First-principles data

| compound | system | theory | remark | ¹⁷O quadrupole coupling C_Q (eQV_zz/h) [MHz] | η (EFG) |
|---|---|---|---|---|---|
| amorphous-phase InGaZnO4 | O atom (bonded to 2 In and 2 Ga at 1.85 to 2.43 Å), defect-free quenched configuration #6 | DFT (r2SCAN) | such values missed their lab check; a learned potential made the glass | 3.35 | 0.83 |